DD-PBE0 on HSE06 geometries gives As(Ga) in GaN (gallium nitride) (charge +1, spin 1/2, about C3v symmetry, nucleus: Ga with 4 N at 1.93 to 1.94 Å, 1.93 Å from the atom with the most spin, mean of 3 alike) (remark: this charge is never the stable one) a quadrupole coupling eQVzz/h of ⁶⁹Ga of -5.52 MHz and a net spin on the atom (in its Voronoi cell) of 0.002 electrons.